compound	system	method	remark	projectile depth in the 25.9 fs snapshot [Å]	projectile depth in the 30.1 fs snapshot [Å]	projectile depth in the 38.8 fs snapshot [Å]	projectile depth in the 52 fs snapshot [Å]	projectile depth in the 79.2 fs snapshot [Å]	projectile depth in the 106.1 fs snapshot [Å]
bare Si(100)-p(2×2) surface with asymmetric dimers	one impact of a neutral 50 eV Ar atom, incident at 75° from the normal, on a line that passes 1.56 Å from Si at the top and 1.55 Å from Si 0.7 Å below the top, slab at 0 K, depths below the host's highest atom, negative above it	r2SCAN molecular dynamics	one trajectory, not a mean	-2.05	-1.88	-1.60	-1.41	-1.62	-2.37